Calculated properties

1. bare, unpassivated NiSi(010) (space group No. 62, Pnma setting, b shortest), surface Ni atom (bonded to H and 4 Si, and to Al of the adsorbate; 0.2 Å above the adsorbate-free surface's top heavy atom) beside intact adsorbed AlH3(NMe3), areal coverage of 0.89 per square nanometer: PBEsol ΔSCF on r²SCAN+rVV10 geometries (remark: its lab check passed, but had no case like this; the thin slab distorts; the surface is metastable, as it has a lower form; at best metastable, as a reacted form is lower) Ni 2p3/2 relative binding energy (substrate line set to zero) -0.27 eV